DFT results

r2SCAN+rVV10 predicts that PtMoS₄ in P312 has a ρ of 6.25 g/cm3, an E_hull (compound itself excluded from the hull) of 13 meV/atom and a cohesive energy per atom of 4.78 eV/atom.